Crystal	Space group	System	Functional	Remark	Result
LaRu2GeN	Cmcm	(100) surface, 3.9 Å film	DFT-PBEsol	-	surface energy per unit area 1.66 J m-2
Y8Sb3PTe4	R-3m	substitutional lead impurity at the antimony site (PbSb), on 1 of 6 sublattice sites	BEEF-vdW	-	DOS within ~0.4 eV of EF 0.399 states/eV per atom
Ti2V2C3	C2/m	-	DFT-PBEsol	-	DOS within ~0.4 eV of EF 0.431 states/eV per atom
V2CdBr6	-	Hf substituting for V in a sheet, 1 in 10	vdW-DF-cx	doubtful	computed largest spacing between adjacent energy levels near the Fermi level 0.558 eV; computed HOMO-LUMO gap 0.307 eV
HfPd3Ga2	P-3m1	Li substituting for Pd (next to 7 Ga, 1 Hf and 6 Pd), 1 in 18	DFT-PBEsol	-	ΔE_sub 0.47 eV
(101)-oriented Fe5Co3Pt2 surface	P4/mmm	slab thickness = 10.8 Å	DFT-r2SCAN	-	DOS within ~0.2 eV of EF 0.395 states/eV per atom; degree of spin polarisation around EF -31.51 %; maximum site-projected spin moment 3.368 Bohr magnetons
LaCoGe3	I4mm	substitutional gallium impurity at the germanium site (GaGe) (5-fold site), on 1 of 15 sublattice sites	DFT-r2SCAN	-	DOS within ~0.4 eV of EF 0.368 states/eV per atom
(100)-oriented RbO4Br surface	Pnma	slab thickness = 9.4 Å	N12-SX	-	computed band gap 5.78 eV
Hf2TaRu	P4/mmm	substitutional zirconium impurity at the hafnium site (ZrHf), on 1 of 16 sublattice sites	r2SCAN+SOC	doubtful: it includes the strain energy of another functional's geometry	ΔE_sub 0.15 eV
ordered Mg0.5Hg0.5Se	P1	substitutional zinc impurity at the mercury site (ZnHg) (site 1 of 2), on 1 of 8 sublattice sites	DFT-PBEsol	-	ΔE_sub -0.86 eV
MgV2Ga4	I4/mmm	substitutional tantalum impurity at the vanadium site (Ta_{V}), on 1 of 8 sublattice sites	PBEsol+DMFT	doubtful: the result may owe much to the strain of another method's geometry	largest long-lived d-shell local moment in the paramagnetic state 0.738 Bohr magnetons; maximum instantaneous local moment of a d shell 2.062 Bohr magnetons
Ca2Pt3NiGe4	P-4m2	-	HSEsol	-	DOS within ~0.4 eV of EF 0.373 states/eV per atom